Computed values

r2SCAN+rVV10 gives the (110) surface plane of Ni2Ge3O8 (space group C2/m, no. 12) (slab thickness = 9.8 Å) a net magnetization of 0.31 μB/atom.
PBEsol gives Ni9Ag2AuC3 (space group P-3m1, no. 164) a net magnetization of 0.12 μB/atom.
Stillinger-Weber (force field) gives ZnCdHg2Te4 (space group P-42m, no. 111) a polycrystalline transverse sound velocity of 1.574 km s⁻¹ and a Debye temperature ΘD from the average sound velocity of 164.8 K.
HSE06 gives KLiAgVO4 (space group I-4, no. 82) a hole effective mass mh* harmonically averaged over directions of 4.524 m₀ and a mixing enthalpy with respect to I-42m KAg2VO4 and I-42m KLi2VO4 of -19.72 meV/atom.
MACE-MPA-0+D3(BJ) (machine-learned potential) predicts that In2Al2Te5S (space group Cm) has a formation energy of -0.37 eV per atom.
HLE17 predicts that a sheet of Cu2CrSe4 (space group I-42m) (3 layers) (remark: doubtful: the gap is so narrow that the bands may be crossed or inverted) has a theoretical band-gap energy of 0.08 eV.
r2SCAN predicts that the (100) surface plane of NbWGe2Si2 (space group C2/m, no. 12) (slab thickness = 8.1 Å) has a density of states N(E) averaged over approximately EF ± 0.2 eV of 0.516 states/eV per atom.
HSE06 predicts that the (100) surface plane of Rh2O3(II) (slab thickness = 7.2 Å) has a theoretical band-gap energy of 2.04 eV. As measured, bulk Rh2O3 (I, R-3c) has a band gap of 1.4 eV.
LDA gives PtPd2Te4Se2 (space group Cm) (remark: doubtful: the average over energy may be far from the value at the Fermi level itself, and can even change the other way) a density of states N(E) averaged over approximately EF ± 0.4 eV of 0.418 states/eV per atom.
HSE06 gives the (100) surface plane of Ca2CdSb2 (space group Cmc21, no. 36) (slab thickness = 9.2 Å) an electron affinity of 3.20 eV.
PBEsol gives the (110) surface plane of In2AlAs3 (space group Cmc21, no. 36) (slab thickness = 4.1 Å) a VBM depth below vacuum of 5.52 eV.
TASK gives a nanosheet of ScTl5S4 (space group C2/m, no. 12) (N = 2 layers) (remark: doubtful: the cells may differ in a second way, such as a distortion that only some of them made, so their differences needn't come from the stated change) a theoretical band-gap energy of 1.64 eV.